PBEsol+DMFT predicts that CrRu5Si4 [P4/mmm, tetragonal] (remark: not the ground state) has a largest lasting moment of a d shell in the paramagnet of 1.986 μB, a largest instantaneous moment of a d shell of 2.768 μB and a mass enhancement of the quasiparticles of 2.758.

PBEsol gives chalcopyrite CdGeP2 [I-42d] (+1.5% biaxial strain in the (001) plane) an energy relative to the unstrained cell of 2.861 meV/atom and a mean in-plane stress, positive in tension of 1.397 GPa.